Ba4SiGe (R-3m), neutral Ba vacancy (next to 3 Ge and 1 Si), 24-atom supercell, elemental reference states | r2SCAN meta-GGA | ΔE_f 2.09 eV
Y3MgBa3Se8 (R-3m), neutral Y vacancy, 30-atom supercell, elemental reference states | DFT (PBEsol) | ΔE_f 5.34 eV
Ir4ZrMg3 (Im-3m), neutral Ir-on-Zr antisite defect, 32-atom supercell, elemental reference states | HSE06 hybrid DFT (remark: doubtful: it includes the strain energy of another functional's geometry) | ΔE_f 4.03 eV
MnAuZn2 (I-4m2), neutral Zn-on-Mn antisite, 32-atom cell, from the pure elements | PET-OMat-S (machine-learned potential) | ΔE_f -0.10 eV
CuPt8 (I4/mmm), neutral H interstitial defect, in the platinum-rich limit, using a cell of 27 atoms | DFT (PBEsol) | ΔE_f 0.35 eV
Al3In2N5 (I-4m2), neutral O interstitial defect, 50-atom supercell, elemental reference states | SCAN (remark: doubtful: it includes the strain energy of another functional's geometry) | ΔE_f 0.28 eV
NiPt2Y3 (P2_1/m), neutral Pt vacancy (next to 2 Ni and 7 Y), 24-atom supercell, elemental reference states | r2SCAN meta-GGA | ΔE_f 3.14 eV
Sn4Ga3MgSr2 (P-4m2), neutral Mg-on-Sr antisite defect, 30-atom supercell, elemental reference states | MACE-MPA-0 (machine-learned potential) (remark: doubtful: it relaxed to a cell whose proportions differ from the given one's by over 8%) | ΔE_f 2.06 eV
Ga2In5P4As3 (Cm), neutral As vacancy (next to 1 Ga and 3 In), 42-atom supercell, elemental reference states | r2SCAN meta-GGA (remark: doubtful) | ΔE_f 2.76 eV
InGa7Te2Se6 (P1), neutral Ga vacancy (site 1 of 7), 32-atom cell, from the pure elements | HSE06+D3(BJ) (remark: doubtful: it includes the strain energy of another functional's geometry) | ΔE_f 3.16 eV
Al8InSr5 (R-3m), neutral Al vacancy (3-fold site), 28-atom supercell, elemental reference states | HSE06 hybrid DFT (remark: doubtful: it includes the strain energy of another functional's geometry) | ΔE_f 1.35 eV
Hf2CN (R3m), neutral N-on-C antisite defect, 28-atom supercell, elemental reference states | optB86b-vdW (remark: doubtful: it includes the strain energy of another functional's geometry) | ΔE_f -2.55 eV
AlIn5P3Sb3 (Cm), neutral P vacancy (site 2 of 3), 36-atom supercell, elemental reference states | optPBE-vdW (remark: doubtful: it includes the strain energy of another functional's geometry) | ΔE_f 1.47 eV
Cu4Hf3Si4 (C2/m), neutral Cu-on-Hf antisite defect (6-fold site), 33-atom supercell, elemental reference states | PET-OMAD-S (machine-learned potential) | ΔE_f 2.79 eV
Ni4PdCo2Fe (P-4m2), neutral Fe-on-Pd antisite defect, 32-atom supercell, elemental reference states | PET-OMat-S (machine-learned potential) | ΔE_f -0.10 eV
Sc5SiTe5 (P-1), neutral Te vacancy (site 1 of 3), 33-atom supercell, elemental reference states | MACE-MPA-0 (machine-learned potential) | ΔE_f 2.70 eV
Ga3B3NAs5 (P2), neutral As vacancy (site 1 of 3), 24-atom supercell, elemental reference states | PET-OMAD-S (machine-learned potential) | ΔE_f 0.72 eV
PtCs2P2 (Cmcm), neutral P vacancy, 30-atom supercell, elemental reference states | r2SCAN+D3(BJ) (remark: doubtful: it includes the strain energy of another functional's geometry) | ΔE_f 2.01 eV
ZnRuTi2 (P4/mmm), neutral H interstitial defect, 32-atom supercell, elemental reference states | HSE06 hybrid DFT (remark: doubtful: it includes the strain energy of another functional's geometry) | ΔE_f 0.22 eV
AlGa2In4As7 (Cm), neutral Ga self-interstitial, 42-atom supercell, elemental reference states | r2SCAN meta-GGA | ΔE_f 2.64 eV
CaAu10Cu2 (P-1), neutral Au-on-Cu antisite, 26-atom cell, from the pure elements | PET-OMat-S (machine-learned potential) | ΔE_f 0.22 eV
Ge3Si6C (Imm2), neutral Ge vacancy (site 3 of 3), 50-atom supercell, elemental reference states | HSE06 hybrid DFT (remark: doubtful: it includes the strain energy of another functional's geometry) | ΔE_f 2.34 eV
Pt3SrSi2 (P6_3/mmc), neutral Si-on-Pt antisite defect (12-fold site), 36-atom supercell, elemental reference states | HSE06 hybrid DFT (remark: doubtful: it includes the strain energy of another functional's geometry) | ΔE_f 1.53 eV
Al7Cu (P4/mmm), neutral Cu-on-Al antisite defect (site 4 of 4), in the aluminum-rich limit, using a cell of 32 atoms | SevenNet-l3i5 (machine-learned potential) | ΔE_f -0.43 eV